Computed values

M06-SX predicts that CuHg<sub>2</sub>GaSe<sub>3</sub>S (P1, no. 1) (remark: doubtful: it includes the strain energy of another functional's geometry) has a total energy with respect to the Cm configuration with 67% unlike-atom pairs of -14.29 meV atom⁻¹.